Q: What does SevenNet-l3i5 (machine-learned potential) give for a (0001)-oriented surface of MgNi$_3$ [P6$_3$/mmc] (film thickness 6.2 Å)?
A: The γ$_{surf}$ is 1.47 J/m2.

Q: What does r²SCAN+D4 give for a (0 1 0)-oriented surface of Ca$_3$Cu$_2$O$_5$ [Immm] (film thickness 5.7 Å)?
A: The γ$_{surf}$ is 1.44 J/m2.

Q: What does r²SCAN+rVV10 give for a (0 0 1)-oriented surface of LaCoO$_3$ [Pnma] (film thickness 10.8 Å) (remark: doubtful: it includes the strain energy of another functional's geometry)?
A: The γ$_{surf}$ is 1.66 J/m2.

Task: estimate the PET-MAD-S 1.6 (machine-learned potential) result for a (11$\bar{2}$0)-oriented surface of Ag$_3$Cu$_2$Al$_3$ [P3m1] (film thickness 4.3 Å).
Answer: γ$_{surf}$ 1.19 J/m2

Q: What does HSE06 give for the (100) surface of LaAgO [P4/nmm] (8.0 Å film) (remark: doubtful: it includes the strain energy of another functional's geometry)?
A: The γ$_{surf}$ is 0.70 J/m2.

Q: What does PBEsol give for a (0 1 0)-oriented surface of Nb$_3$As$_2$P [Imm2] (film thickness 10.2 Å)?
A: The γ$_{surf}$ is 2.80 J/m2.

Task: estimate the r²SCAN+D3(BJ)-ATM result for a (1 1 0)-oriented surface of Zr$_2$RuZn [P4/mmm] (film thickness 9.2 Å).
Answer: γ$_{surf}$ 1.98 J/m2

Q: What does PET-OMat-S (machine-learned potential) give for a (0 1 0)-oriented surface of MnCr$_2$TaO$_8$ [Cmmm] (film thickness 9.6 Å) (remark: not the ground state)?
A: The γ$_{surf}$ is 0.70 J/m2.